At the HSE level, the O-for-C substitution in the near-interface region of SiO2 on polar-oriented 4H-SiC (0.1 Å into amorphous SiO2 from interface 2 (C face, (000-1), of 4H-SiC), site bonded to 4 Si) (remark: one site in one model) shows a net spin moment, q = +2 of 0.00 μB, a distance from the O atom to its nearest bonded neighbor, Si, in the +2 charge state of 1.828 angstrom and a partial charge of the oxygen atom from intrinsic atomic orbitals, charge state +2 of -0.78 e.
At the HSE level, interstitial H near the interface of GeO2 on Ge(001) (1.9 Å into the amorphous GeO2 from interface 2, bonded to 1 O at charge +1, bonded to 1 Ge at charge -1) (remark: one site in one model) shows a net spin moment, q = +1 of 0.00 μB, a distance from the H atom to its nearest bonded neighbor, O, in the +1 charge state of 0.982 angstrom and a partial charge of the hydrogen atom from intrinsic atomic orbitals, charge state +1 of 0.39 e.
At the HSE level, Nb_i (intralayer) in free-standing monolayer 2H-MoS2 (remark: the same atoms are lower as another defect; such sites, shapes and spins missed their lab check) shows a net spin magnetic moment (q = +2) of 3 μB, a shortest Nb–S interatomic distance at charge +2 of 2.30 angstrom, a Bader charge of Nb for the defect in charge state +2 of 1.49 e, a shortest Nb–Mo interatomic distance at charge +1 of 2.31 angstrom, a Bader charge of Nb for the defect in charge state +1 of 1.41 e and a net spin magnetic moment (q = 0) of 1 μB.
According to HSE, interstitial O near the interface of SiO2 on the polar faces of Al0.25Ga0.75N (0.5 Å into the amorphous SiO2 from interface 2, the N face, (000-1), of Al0.25Ga0.75N against SiO2, bonded to 1 Ga + 1 Si at charge +2, bonded to 1 Ga + 1 Si at charge -2) (remark: one site in one model; its depth differs with its charge) has a net spin moment, q = -2 of 0.00 μB, a distance from the O atom to its nearest bonded neighbor, Si, in the -2 charge state of 1.615 angstrom and a partial charge of the oxygen atom from intrinsic atomic orbitals, charge state -2 of -0.89 e.
According to rev-vdW-DF2 on r2SCAN+rVV10 geometries, a single Cl atom on pristine freestanding graphene (at the saddle point for passage through the sheet) (remark: bonds of the sheet break open) has a total magnetic moment of 1 μB.
At the r²SCAN level, an isolated W atom dissolved in a-SiOₓ of composition x = 1.5 (0 charge state, average over supercells) (remark: the glass is a bond-switching model; an electronic state is unsure) shows a total magnetization at the diffusion saddle point of 1 μB, a minimum W–neighbour separation at the saddle point of the migration path of 1.85 angstrom and an elastic strain energy of the glass network at the migration transition state of 6.73 eV.
At the HSE level, an adatom of H on free-standing monolayer WSe2 (2H) under 2% biaxial compression (remark: the same atoms are lower as another defect; such sites, shapes and spins missed their lab check) shows a net spin magnetic moment (q = +1) of 0.0 μB, a shortest H–Se interatomic distance at charge +1 of 1.72 angstrom, a H height above the top atomic layer in charge state +1 of 0.12 angstrom, a Bader charge of H for the defect in charge state +1 of -0.06 e, a net spin magnetic moment (q = 0) of 1 μB and a shortest H–Se interatomic distance at charge 0 of 1.57 angstrom.
According to rev-vdW-DF2 on r2SCAN+rVV10 geometries, an isolated F atom on unsupported monolayer WS2 (1H phase) with one upper-surface S vacancy (at the saddle point for passage through the sheet) (remark: bonds of the sheet break open) has a total magnetic moment of 1 μB.
According to HSE, an adatom of Ge on free-standing monolayer 2H-MoSe2 (remark: may be a broken-symmetry spin state; such sites, shapes and spins missed their lab check) has a net spin magnetic moment (q = -1) of 1 μB.
At the HSE level, a gallium vacancy near the interface of HfO2 with the (110) surface of GaAs (5.0 Å toward the GaAs interior from interface 2, at the lower (110) face of GaAs against HfO2, 4 As neighbour shell) (remark: one site in one model; a broken-symmetry spin state) shows a net spin moment, q = -1 of 0.00 μB, a shortest As-As distance across the vacancy in charge state -1 of 3.56 angstrom and a highest Hirshfeld atomic spin density, on As, q = -1 of -0.52 μB.
At the HSE level, a Ga dangling bond (backed by three As) with Ge in place of the Ga near the interface of Al2O3 on In0.5Ga0.5As(110) (0.8 Å inside In0.5Ga0.5As from its lower (110) interface with Al2O3 (interface 2)) (remark: one site in one model) shows a net spin moment, q = +1 of 1 μB, a distance from the Ge atom to its nearest bonded neighbor, As, in the +1 charge state of 2.454 angstrom, a partial charge of the germanium atom from intrinsic atomic orbitals, charge state +1 of 0.17 e and a highest Hirshfeld atomic spin density, on Ge, q = +1 of 0.47 μB.
At the r2SCAN+rVV10 level, one P atom on free-standing monolayer h-BN with a single B vacancy whose 3 rim atoms are replaced by O (where it lands) shows a total magnetic moment of 3 μB.
At the HSE level, missing O atom with S added, near the boundary of amorphous Al2O3 on amorphous InGaZnO4 (d_int = 0.6 Å (in a-Al2O3, from interface #1)) (remark: one site in one model; the passivant doesn't stay bonded at the defect; its depth differs with its charge) shows a net spin moment, q = +6 of 0.00 μB, a distance from the S atom to its nearest bonded neighbor, O, in the +6 charge state of 1.486 angstrom and a partial charge of the sulfur atom from intrinsic atomic orbitals, charge state +6 of 1.72 e.
At the rev-vdW-DF2 on r2SCAN+rVV10 geometries level, an isolated N atom on free-standing graphene containing a 21.8° tilt GB composed of five- and seven-membered rings (at its landing site) (remark: bonds of the sheet break open) shows a total magnetic moment of 0.99 μB.
At the HSE level, CH on Se's site in free-standing monolayer 1T-ZrSe2 (remark: such sites, shapes and spins missed their lab check) shows a net spin magnetic moment (q = +1) of 0.0 μB and a net spin magnetic moment (q = -1) of 0.0 μB.
At the HSE level, a silicon vacancy (V_Si) in the vicinity of the Si(111)-Si3N4 interface (7.0 Å into the Si from interface 1, at a site bonded to 4 Si) (remark: one site in one model) shows a net spin moment, q = 0 of 0.00 μB and a shortest Si-Si distance across the vacancy in charge state 0 of 2.95 angstrom.
According to HSE, interstitial-type O defect near the interface of a monoclinic HfO2(001) layer on non-crystalline SiO2 (2.3 Å into the monoclinic HfO2 from interface 2, bonded to 3 Hf at charge 0, bonded to 3 Hf at charge -2) (remark: one site in one model; the defect moves or rebonds away from this site) has a net spin moment, q = 0 of 0.00 μB, a distance from the O atom to its nearest bonded neighbor, Hf, in the 0 charge state of 2.025 angstrom and a partial charge of the oxygen atom from intrinsic atomic orbitals, charge state 0 of -0.75 e.
According to HSE, the O interstitial at the SiO2/Si0.75Ge0.25(110) interface (Si0.75Ge0.25 strained to Si) (host a-SiO2, depth from interface 1: 3.3 Å, bonded neighbors: 2 Si at q = 0, 2 Si at q = -2) (remark: one site in one model; its rebonding leaves an atom further out short of a bond) has a net spin moment, q = -1 of 1 μB, a distance from the O atom to its nearest bonded neighbor, Si, in the -1 charge state of 1.606 angstrom, a partial charge of the oxygen atom from intrinsic atomic orbitals, charge state -1 of -0.91 e and a highest Hirshfeld atomic spin density, on Si, q = -1 of 0.52 μB.
At the HSE level, an O vacancy near the interface of amorphous ZrO2 on amorphous SiO2 (4.1 Å into the amorphous SiO2 from interface 2, at a site bonded to 2 Si) (remark: one site in one model) shows a net spin moment, q = 0 of 0.00 μB and a shortest Si-Si distance across the vacancy in charge state 0 of 2.43 angstrom.
At the HSE level, an O vacancy near the interface of HfO2/SiO2 on Si(001) (0.1 Å into the amorphous HfO2 from interface 3, the second interface of SiO2 with HfO2, at a site bonded to 2 Hf + 1 Si) (remark: one site in one model) shows a net spin moment, q = 0 of 0.00 μB and a d_min(Si-Hf) across the vacancy, q = 0 of 3.01 angstrom.
At the HSE level, an O vacancy–N complex in the interface region of SiO2 on Si(001), model no. 3 (at a depth of 0.3 Å in the Si from interface 1) (remark: one site in one model; its depth differs with its charge) shows a net spin moment, q = +1 of 0.00 μB, a distance from the N atom to its nearest bonded neighbor, Si, in the +1 charge state of 1.708 angstrom and a partial charge of the nitrogen atom from intrinsic atomic orbitals, charge state +1 of -1.09 e.
At the HSE level, an O vacancy near the interface of orthorhombic Hf0.5Zr0.5O2(100) on amorphous Al2O3 (1.0 Å into the amorphous Al2O3 from interface 2, at a site bonded to 2 Al + 1 Zr) (remark: one site in one model) shows a net spin moment, q = 0 of 0.00 μB and a shortest Al-Al distance across the vacancy in charge state 0 of 2.98 angstrom.
At the HSE level, C on O's site with added H near the interface of amorphous SiO2 on amorphous InGaZnO4 (model 2) (6.6 Å into the amorphous InGaZnO4 from interface 1) (remark: one site in one model; the passivant doesn't stay bonded at the defect; its depth differs with its charge) shows a net spin moment, q = +7 of 0.00 μB.
According to HSE, an O vacancy with added H near the interface of Al2O3 on In-terminated InP(001) (0.1 Å into the amorphous Al2O3 from interface 1, the upper cation-terminated (001) face of InP against Al2O3) (remark: one site in one model) has a net spin moment, q = +1 of 0.00 μB, a distance from the H atom to its nearest bonded neighbor, Al, in the +1 charge state of 1.713 angstrom and a partial charge of the hydrogen atom from intrinsic atomic orbitals, charge state +1 of -0.23 e.
According to HSE, an O vacancy with added N near the interface of amorphous SiO2 on β-Ga2O3(-201) (1.0 Å into the β-Ga2O3 from interface 1) (remark: one site in one model; the passivant doesn't stay bonded at the defect; its depth differs with its charge) has a net spin moment, q = +5 of 0.00 μB, a distance from the N atom to its nearest bonded neighbor, O, in the +5 charge state of 1.092 angstrom and a partial charge of the nitrogen atom from intrinsic atomic orbitals, charge state +5 of 0.42 e.
According to HSE, C_O-H complex near the a-HfO2/a-InGaZnO4 interface (d_int = 1.0 Å (in a-InGaZnO4, from interface #2)) (remark: one site in one model) has a net spin moment, q = +3 of 0.00 μB.
According to HSE, O interstitial near the o-Hf0.5Zr0.5O2(100)/a-SiO2 interface (1.2 Å from interface 1 on the a-SiO2 side, q = +2: 1 O + 1 Si neighbours, q = -2: 1 Hf + 1 Si neighbours) (remark: one site in one model; the defect moves or rebonds away from this site) has a net spin moment, q = +2 of 0.00 μB, a minimum bond length at the O atom (O–O bond), charge state +2 of 1.429 angstrom and a partial charge of the oxygen atom from intrinsic atomic orbitals, charge state +2 of -0.45 e.
According to rev-vdW-DF2 on r2SCAN+rVV10 geometries, a single H atom on free-standing monolayer 1H-MoS2 with two S vacancies, one per face, as close together as possible (at the saddle point for passage through the sheet) has a total magnetic moment of 1 μB.
According to HSE, V_O with 2 added H near the a-La2O3/a-SiO2 interface (d_int = 1.6 Å (in a-SiO2, from interface #1)) (remark: one site in one model; the passivant doesn't stay bonded at the defect; its depth differs with its charge) has a net spin moment, q = +2 of 0.00 μB.
At the HSE06+D3(BJ) level, interstitial H near the interface of amorphous Al2O3 on monolayer WSe2 (4.8 Å into the amorphous Al2O3 from interface 1, bonded to 1 O at charge +1, bonded to 2 Al at charge -1) (remark: one site in one model) shows a net spin moment, q = +1 of 0.00 μB, a distance from the H atom to its nearest bonded neighbor, O, in the +1 charge state of 0.972 angstrom and a partial charge of the hydrogen atom from intrinsic atomic orbitals, charge state +1 of 0.40 e.
According to HSE, an N-vacancy–2H complex near the interface of an Al2O3 overlayer on GaN(0001) (Ga-face GaN(0001)/Al2O3, interface no. 1, 4.1 Å on the GaN side) (remark: one site in one model) has a net spin moment, q = +1 of 0.00 μB.
According to HSE, substitutional Zn on an Hf site near the amorphous HfO2/amorphous InGa3Zn2O8 interface (6-coordinated site (all O) in amorphous HfO2, 1.3 Å away from interface 2) (remark: one site in one model) has a net spin moment, q = -2 of 0.00 μB, a distance from the Zn atom to its nearest bonded neighbor, O, in the -2 charge state of 2.043 angstrom and a partial charge of the zinc atom from intrinsic atomic orbitals, charge state -2 of 1.53 e.